Relaxed structures from a DFT study of a neutral Sb atom on As's site in clean InAs(111)B-2×2

They can include metastable forms and reference structures, such as a clean host or a free molecule. Learned potentials proposed many of the starting structures, and made any amorphous part.

A slab (As71H18In60Sb), relaxed in r2SCAN+rVV10 with the first 45 atoms held:
150
Lattice="14.8993 0 0 7.4496 12.9031 0 0 0 32.5" pbc="T T F"
H 13.459 0.086 6
H 0.794 1.204 6
H 8.095 3.011 6
H 6.009 4.388 6
H 8.244 5.505 6
H 15.544 7.312 6
H 13.459 8.689 6
H 15.694 9.806 6
H 8.095 11.613 6
As 0 0 6.51
As 7.45 4.301 6.51
As 14.899 8.602 6.51
H 7.45 0 7.4
H 3.725 2.151 7.4
H 11.175 2.151 7.4
H 14.899 4.301 7.4
H 3.725 6.452 7.4
H 11.175 6.452 7.4
H 7.45 8.602 7.4
H 11.175 10.753 7.4
H 18.624 10.753 7.4
In 0 0 9.15
In 7.45 0 9.15
In 3.725 2.151 9.15
In 11.175 2.151 9.15
In 7.45 4.301 9.15
In 14.899 4.301 9.15
In 3.725 6.452 9.15
In 11.175 6.452 9.15
In 7.45 8.602 9.15
In 14.899 8.602 9.15
In 11.175 10.753 9.15
In 18.624 10.753 9.15
As 2.483 0 10.028
As 9.933 0 10.028
As 6.208 2.151 10.028
As 13.658 2.151 10.028
As 2.483 4.301 10.028
As 9.933 4.301 10.028
As 6.208 6.452 10.028
As 13.658 6.452 10.028
As 9.933 8.602 10.028
As 17.383 8.602 10.028
As 6.208 10.753 10.028
As 13.658 10.753 10.028
In 17.363 4.305 12.633
In 9.92 8.602 12.634
In 17.363 12.9 12.633
In 2.464 0.014 12.671
In 13.686 2.141 12.664
In 6.236 2.161 12.664
In 9.914 4.287 12.671
In 6.231 6.438 12.666
In 13.68 6.458 12.664
In 17.338 8.602 12.671
In 13.68 10.747 12.664
In 6.23 10.767 12.666
As 4.974 0.004 13.522
As 12.406 0.002 13.48
As 4.956 4.299 13.479
As 12.423 4.297 13.522
As 12.409 8.602 13.479
As 19.851 8.602 13.489
As 8.699 2.134 13.585
As 1.249 2.166 13.584
As 8.706 6.446 13.556
As 16.141 6.44 13.585
As 8.706 10.757 13.556
As 16.141 10.764 13.585
In 4.968 4.304 16.083
In 12.413 8.602 16.083
In 19.76 8.602 16.135
In 19.868 12.9 16.083
In 4.997 0.017 16.18
In 8.693 2.116 16.228
In 16.143 2.184 16.228
In 12.447 4.284 16.18
In 8.747 6.357 16.187
In 16.114 6.435 16.228
In 8.747 10.847 16.187
In 16.113 10.769 16.228
As 14.859 0.038 17.039
As 11.203 2.118 17.027
As 3.753 2.183 17.027
As 7.41 4.262 17.039
As 3.719 6.406 17.027
As 11.234 6.46 17.028
As 14.854 8.602 17.038
As 11.233 10.743 17.028
As 18.618 10.798 17.027
As 7.443 -0.001 17.166
As 14.893 4.301 17.166
Sb 7.442 8.601 17.18
In 11.229 2.07 19.659
In 3.779 2.232 19.659
In 7.354 4.303 19.672
In 3.779 6.375 19.663
In 11.225 6.531 19.663
In 14.8 8.602 19.668
In 11.225 10.674 19.663
In 18.678 10.83 19.662
In 22.254 12.901 19.672
In 7.448 0 19.828
In 14.898 4.3 19.828
In 7.448 8.602 19.979
As 2.484 0.001 20.167
As 9.934 4.3 20.167
As 17.382 8.602 20.167
As 9.953 -0.001 20.695
As 13.651 2.136 20.71
As 6.202 2.164 20.709
As 2.504 4.301 20.695
As 13.651 6.464 20.709
As 9.978 8.602 20.74
As 13.651 10.738 20.709
As 6.188 6.415 20.754
As 21.087 10.788 20.754
In 9.93 4.309 22.714
In 17.393 8.603 22.714
In 9.93 12.897 22.714
In 10.159 0.004 23.379
In 13.541 1.96 23.39
In 6.093 2.343 23.389
In 2.709 4.296 23.379
In 6.085 6.239 23.429
In 13.552 6.648 23.389
In 10.18 8.601 23.417
In 13.55 10.556 23.39
In 20.987 10.966 23.428
As 1.306 2.032 23.901
As 8.757 2.269 23.9
As 12.282 4.306 23.904
As 8.757 6.339 23.918
As 16.214 6.566 23.9
As 19.736 8.603 23.922
As 16.213 10.639 23.9
As 8.759 10.865 23.917
As 12.283 12.899 23.903
As 12.401 0.023 24.722
As 4.951 4.277 24.722
As 12.441 8.601 24.721
As 3.926 0.005 26.174
As 1.77 1.252 26.172
As 9.218 3.048 26.172
As 11.375 4.294 26.174
As 9.218 5.539 26.182
As 16.655 7.356 26.171
As 18.811 8.602 26.185
As 16.655 9.848 26.171
As 9.219 11.664 26.181
